DFT results

compound, space group, theory, computed electronic band gap [eV]
triclinic Sr2Pb4O4Br3Cl, P1, rev-vdW-DF2, 2.40